{"compound": "GaPSe₄", "space_group": "P4̄2c, tetragonal", "system": "pressure: 1 GPa", "method": "rVV10", "wavenumber of the lowest-lying optical phonon at the Brillouin zone centre (negative if imaginary) [cm-1]": 45.19}
{"compound": "Mg2STe", "space_group": "R3m", "method": "PBEsol", "cell volume per atom [Å³/atom]": 27.5}
{"compound": "Ba₃Sb₂O₈", "space_group": "R3̄m, rhombohedral", "system": "under biaxial strain of -1.2% in the (0001) plane", "method": "r²SCAN+rVV10", "cell volume per atom [Å³/atom]": 17.0}
{"compound": "RbKAlF5", "space_group": "Pmmm", "method": "AM05", "remark": "doubtful: it includes the strain energy of another functional's geometry", "ΔEf [eV per atom]": -3.15}